Calculated properties

Q: What does r2SCAN+rVV10 give for the reaction O-H* + HfCp2Me2 → O-Hf(C5H5)2Me* + CH4 (first ligand exchange) on SiO2(101) surface (α-cristobalite) bearing 4.9 OH/nm² as single silanols (surface supercell of 1.63 nm²)?
A: The q_Bader of the reacting H atom at the TS is 0.57 e, the q_Bader of the reacting Hf atom at the TS is 2.19 e and the q_Bader of the reacting C atom at the TS is -0.48 e.

Task: estimate the r2SCAN+rVV10 result for the reaction O-H* + InMe3 → O-InMe2* + CH4 (InMe3 = trimethylindium) on amorphous HfO2 film surface with an areal OH density of 6.7/nm² (supercell area of 1.19 nm²) (remark: one patch of a glass that a learned potential made).
Answer: Bader partial charge on the reacting H atom in the transition-state structure 0.47 e, Bader partial charge on the reacting In atom in the transition-state structure 1.39 e and Bader partial charge on the reacting C atom in the transition-state structure -0.43 e

Q: What does r2SCAN+rVV10 give for the reaction N-H* + WF6 → N-WF5* + HF at a full inhibitor layer of acetic acid (bound by AcOH + NH2* → C2H3O2* + NH3; 4.3 per nm²), less one molecule per cell, on amorphous Si3N4 with 4.3 NH2 and 4.3 NH per nm² (1.16 nm² cell) (remark: one patch of a glass that a learned potential made; the slab has a lower form)?
A: The Bader partial charge on the reacting H atom in the transition-state structure is 0.64 e, the Bader partial charge on the reacting W atom in the transition-state structure is 3.35 e and the Bader partial charge on the reacting F atom in the transition-state structure is -0.71 e.